DFT results

tungsten carbide in P-6m2, no. 187, freestanding 1.28-nm-thick (0001)-oriented thin film, 9 atomic layers, both faces W-terminated, with 6.8 N atoms/nm² adsorbed in an ordered layer on the top face | r²SCAN | adsorption height of N relative to the highest film atom: 1.11 angstrom | shortest N(ads)–W interatomic distance: 1.95 angstrom
WSi2 in I4/mmm, free-standing 1.14 nm thick (110) film, 5 atomic layers, with 5.6 N atoms/nm² adsorbed in an ordered layer on the top face | r²SCAN | adsorption height of N relative to the highest film atom: 1.04 angstrom | shortest N(ads)–Si interatomic distance: 1.84 angstrom | shortest N(ads)–W interatomic distance: 1.99 angstrom
titanium disilicide in Fddd, no. 70, freestanding 0.62-nm-thick (010)-oriented thin film, with a the shortest axis and c the longest, 9 atomic layers, both faces Si-terminated and cut 0.72 Å above the next Ti layer, with 4.9 N atoms/nm² adsorbed in an ordered layer on the top face | r²SCAN (remark: partly reconstructed from the ideal cut) | adsorption height of N relative to the highest film atom: 0.62 angstrom | shortest N(ads)–Si interatomic distance: 1.65 angstrom | shortest N(ads)–Ti interatomic distance: 1.82 angstrom